First-principles data

DFT (r2SCAN) gives TcMo3W24GeAs [P4mm] a mean surface energy of the equilibrium morphology of 1.26 J/m², a largest {hkl} Wulff area fraction of 74 %, an equilibrium crystal shape (ECS) flatness of 5.52, an equilibrium crystal shape (ECS) elongation of 1, a Wulff crystal sphericity of 0.58 and a formation energy of a 5 nm nanoparticle of 0.251 eV per atom.
hybrid DFT (HSE06) predicts that CuGaSnS4 [I-4] has an average volume per atom of 22.0 A^3/atom.
DFT (r2SCAN) gives Hf4Ta2C5 [C2/m] a crystallographic density Dx of 13.17 g/cm³, a decomposition energy (negative if stable) of 25 meV per atom, a cohesive energy Ec of 8.18 eV per atom and an electronic density of states at the Fermi level N(EF) of 0.25 per eV per atom.
DFT (r2SCAN) predicts that the (0001) surface of K2Hf6N3S6 [P-31m] has an E_vac − EF of 1.60 eV.
DFT (r2SCAN) gives an interstitial copper atom (Cu_i) in TiInSc7Mg2Te14Se2 [R3m] a Cu-induced change in net cell magnetic moment (one atom added) of 0.94 μB.
SCAN predicts that Cu2Lu2Ba3O5Te2 [I4/mmm] has an average volume per atom of 19.5 A^3/atom.
DFT (r2SCAN) predicts that cubic HfO2 [Fm-3m] has a crystallographic density Dx of 10.80 g/cm³ and a cohesive energy Ec of 7.74 eV per atom. In the lab, it shows a density of 10.3 g/cm³ (fluorite, high-temperature phase). In the lab, HfO2 (phase not stated) shows a cohesive energy of 7.98 eV per atom (atomization enthalpy at 298 K, from measured heats, thermochemical cycle).
DFT (r2SCAN) predicts that CoTa [Pm-3m] has a transport spin polarization (negative if minority spins dominate) of 3 %, a lowest intraband plasma frequency over all polarization directions of 3.66 eV, a ħω_p (largest principal component) of 3.66 eV, a ρ × λ of 19.9 10⁻¹⁶ Ω m², a resistivity–mean free path product along the most favorable axis of 19.9 10⁻¹⁶ Ω m² and a ρλ figure of merit along the least favorable axis of 19.9 10⁻¹⁶ Ω m².
the study of a defect in HSE06 (with r2SCAN+rVV10's lattice and size correction) gives a selenium-site vacancy (VSe) in AlGaSe3 [Cmc2_1] an EC − ED (HSE06) of 1.75 eV and a distance of the deepest anion-vacancy transition level from the closest band edge in HSE06 of 0.90 eV.
DFT (r2SCAN) gives the (101) surface of ScRbO2 [I-42d] a surface energy σ of 0.89 J/m².
DFT (r2SCAN) gives Nb4O5N3 [Cm] a magnetization M of 0.00 μB per atom.
r2SCAN+rVV10 predicts that RuSc3Br4 [P2_1/m] has a B0 of 22 GPa.
DFT (r2SCAN) predicts that the (101) surface of AlCo4Mn3 [I4/mmm] has a surface energy σ of 2.65 J/m².
DD-r2SCANH with spin-orbit coupling gives Al3Zn2Cd2Cu3Te8Se2 [P1] an excess of the smallest direct bandgap over the fundamental bandgap at the DD-r2SCANH level of 0.00 eV.
DFT (r2SCAN) predicts that Cr9S14 [P6/m] (remark: the magnetic order is undecided) has a magnetization M of 0.35 μB per atom.
DFT (r2SCAN) predicts that an interstitial hydrogen atom (H_i) in V3C [Cmcm] has an E_bind (single H interstitial) of 0.41 eV, an excess volume of the cell with one added H atom over the pristine cell of 1.3 Å^3 and a H-induced change in net cell magnetic moment (one atom added) of 0.00 μB.